Calculated properties

crystal  system  method  remark  net number of Cu atoms deposited per unit area per cycle at 100 °C [atoms/nm²]  net number of Cu atoms deposited per unit area per cycle at 200 °C [atoms/nm²]
thermal ALD of Cu on Cu(111) from Cu(P(CH3)3)(acac), then Zn(C2H5)2  doses: 10 Pa for 2 s then 100 Pa for 10 s, with 5 s purges, acac: acetylacetonate  a mean-field microkinetic model on optB88-vdW//rev-vdW-DF2 (worse than guessing on published processes)  this model missed its lab check; the model has no sink for the precursor's carbon, so any that stays limits growth; unlimited, CVD-like growth from an endless supply of gas, with solid ZnO favoured  58000  73000